r²SCAN+rVV10 gives Mo1 Zn1 [Amm2, no. 38] a density of 9.02 g/cm³, an energy above competing phases of 111 meV/atom, a cohesive energy of 3.79 eV/atom and a states at Fermi level of 0.38 per eV per atom.

DFT-r2SCAN gives Co4 Ni1 Te4 [P-1, no. 2] a density of 7.84 g/cm³, an energy above competing phases of 155 meV/atom, a cohesive energy of 3.61 eV/atom and a states at Fermi level of 0.82 per eV per atom.

DFT-r2SCAN predicts that Ba2 O1 [P-3m1, no. 164] has a density of 4.91 g/cm³, an energy above competing phases of 171 meV/atom, a cohesive energy of 3.99 eV/atom and a states at Fermi level of 0.94 per eV per atom.

DFT-r2SCAN predicts that Fe3Co2As4 [P42/m] has a density of 7.34 g/cm³, an energy above competing phases of 129 meV/atom, a cohesive energy of 3.96 eV/atom and a states at Fermi level of 0.41 per eV per atom.

DFT-r2SCAN gives Li17 N16 Zn15 [Cmm2, no. 35] a density of 4.80 g/cm³, an energy above competing phases of 8 meV/atom, a cohesive energy of 3.00 eV/atom and a states at Fermi level of 0.14 per eV per atom.

DFT-r2SCAN predicts that C4 N1 Ti4 V1 [I4/m, no. 87] has a density of 5.17 g/cm³, an energy above competing phases of 52 meV/atom, a cohesive energy of 6.94 eV/atom and a states at Fermi level of 0.32 per eV per atom.

r²SCAN+rVV10 predicts that Al5 Cd2 Li1 Te10 [C2, no. 5] has a density of 4.81 g/cm³, an energy above competing phases of 24 meV/atom and a cohesive energy of 3.26 eV/atom.

DFT-r2SCAN gives Fe7 Ni2 [P-3m1, no. 164] a density of 8.08 g/cm³, an energy above competing phases of 24 meV/atom, a cohesive energy of 4.70 eV/atom and a states at Fermi level of 0.58 per eV per atom.